First-principles data

1. Si(110) surface with each topmost Si atom bonded to one H atom, etch step (*Si)SiH3 + H(g) → *Si• + SiH4(g) (H• breaking the last Si-Si back bond; once the site has reacted with 2 H2), periodic slab with a lateral area of 1.25 nm²: r2SCAN+rVV10 (remark: its k-points omit Γ, so the gap may be too wide) energy of the highest occupied state of the initial slab, referenced to vacuum -5.33 eV, energy of the lowest unoccupied state of the initial slab, referenced to vacuum -3.22 eV
2. amorphous SiO2 surface with a coverage of 4.1 OH/nm², etch step (*O)SiF3 + HCl(g) + NH3(g) → *OH + NH3(g) + SiClF3(g) (HCl breaking the last Si-O back bond, with NH3 as the proton's relay; once the site has reacted with 2 HF), surface Si with pre-reaction bonds to F of 1.56, 1.57 and 1.57 Å and to O of 1.60 Å, of which the 1.60 Å one breaks, lateral cell area 1.45 nm²: r2SCAN+rVV10 (remark: one patch of a glass that a learned potential made; one site of one small amorphous model; the surface is metastable, as it has a lower form) energy of the highest occupied state of the initial slab, referenced to vacuum -8.19 eV, energy of the lowest unoccupied state of the initial slab, referenced to vacuum -1.76 eV, highest occupied energy level of the slab relative to vacuum after the reaction step and removal of any gaseous product -7.97 eV, lowest unoccupied energy level of the slab relative to vacuum after the reaction step and removal of any gaseous product -1.53 eV
3. β-Si3N4(0001) (NH2: 6.0 nm⁻², NH: 6.0 nm⁻²), etch step (*N)2(*NH)Hf(NH2) + HF(g) + H2O(g) → (*N)2(*NH)HfF + H2O(g) + NH3(g) (HF replacing NH2, with H2O as the proton's relay; Hf in place of the reacting Si atom; the site also has a dative bond to *NH), periodic slab with a lateral area of 1.50 nm²: r2SCAN+rVV10 energy of the highest occupied state of the initial slab, referenced to vacuum -4.28 eV, energy of the lowest unoccupied state of the initial slab, referenced to vacuum -0.64 eV, highest occupied energy level of the slab relative to vacuum after the reaction step and removal of any gaseous product -4.53 eV, lowest unoccupied energy level of the slab relative to vacuum after the reaction step and removal of any gaseous product -0.72 eV
4. amorphous Al2O3 with 7.2 OH per nm², inhibitor layer of FC6H4NH2 (bound by FC6H4NH2 + OH* → C6H5NF* + H2O), 1.11 nm² cell, 0.9 molecules per nm²: r2SCAN+rVV10 (remark: one patch of a glass that a learned potential made; the slab has a lower form) vacuum-aligned highest occupied level of the slab -4.81 eV, LUMO energy of the slab relative to the vacuum level -2.25 eV
5. hydroxylated m-ZrO2(-111), bridging OH coverage 4.5 nm⁻², inhibitor layer of trimethoxy(propyl)silane (bound by Si(nPr)(OMe)3 + H* → SiC5H13O2* + CH4O), grafting density 0.8 molecules/nm², 1.33 nm² simulation cell: r2SCAN+rVV10 (remark: sensitive to the site) vacuum-aligned highest occupied level of the slab -6.15 eV, LUMO energy of the slab relative to the vacuum level -1.96 eV